First-principles data

Formula & Space group & Case & Functional & Remark & Result \\
\hline
YRuCu & #74 & - & r²SCAN & - & lowest Γ-point phonon frequency excluding acoustic modes (imaginary reported as negative) 117.5 1/cm \\
Ca3Mg3In2 & P-62m & - & PET-OMAD-S (machine-learned potential) & - & mean atomic volume 29 Å³/atom \\
SnGeTiO$_{6}$ & #149 & keeping the SnGeSiO$_{6}$ lattice & r²SCAN & - & lowest Γ-point phonon frequency excluding acoustic modes (imaginary reported as negative) 115.6 1/cm \\
Ba2ZnO3 & Cmc21 & - & PBEsol & - & v$_{t}$ (polycrystal) 2.075 km/s; Debye temperature from elastic constants 265.4 K \\
PtNi$_{2}$ & #63 & - & HSE03 & - & mean atomic volume 13 Å³/atom \\
Li$_{12}$BiSb$_{3}$ & #221 & - & PBEsol+D3(BJ) & doubtful: it includes the strain energy of another functional's geometry & formation enthalpy -0.7 eV atom⁻¹ \\
Sc$_{2}$Ni$_{2}$Ge & #71 & (010)-plane biaxial strain: +2% & PBEsol & - & density of electronic states g(E) within roughly 0.2 eV on either side of the Fermi level 0.752 states/eV per atom; energy relative to the unstrained structure 8.338 meV per atom; average in-plane stress (tensile positive) 4.291 GPa \\
Ca$_{2}$SnTe$_{3}$ & #71 & +2% axial strain along [010] at fixed cross-section & r²SCAN & - & mean nearest-neighbour (NN) spacing 3.200 Å; distance from tin to the closest atom in its first coordination shell 3.211 Å; distance from Sn to its farthest first-shell neighbor 3.256 Å \\
SrScIr4 & F-43m & - & HISS & - & density of electronic states g(E) within roughly 0.2 eV on either side of the Fermi level 0.640 states/eV per atom \\
Ga5P3Sb2 & R3m & +0.8% uniaxial strain along [11-20] & SevenNet-0 (machine-learned potential) & without LO-TO splitting & highest Γ-point phonon frequency 339 1/cm \\
Rb$_{2}$VCl$_{3}$F & #71 & +2.4% uniaxial strain parallel to [001] & r²SCAN & not the ground state & lowest Γ-point phonon frequency excluding acoustic modes (imaginary reported as negative) 48.25 1/cm \\
In2Ga2Se3S & Pm & - & PBEsol & - & mean atomic volume 28 Å³/atom \\